[r²SCAN] Ba2Zn3 [P-3m1]: density of states within about 0.2 eV of the Fermi level = 0.761 states/eV per atom, Drude plasma energy (mean over directions) = 3.549 eV, Drude plasma energy (in the basal plane) = 3.967 eV, resistivity times mean free path, ρλ (mean over directions) = 20.56 10⁻¹⁶ Ω m², resistivity times mean free path, ρλ (in the basal plane) = 18.14 10⁻¹⁶ Ω m²
[r²SCAN] AuIr2Zn3 [Cmmm]: density of states within about 0.2 eV of the Fermi level = 0.181 states/eV per atom
[rSCAN] Cu3Au-type Cu3Pd, at 3 GPa: density of states within about 0.2 eV of the Fermi level = 0.360 states/eV per atom, mean Fermi velocity = 7.356 10⁵ m/s
[rev-vdW-DF2] niobium metal [Cccm]: density of states within about 0.2 eV of the Fermi level = 1.103 states/eV per atom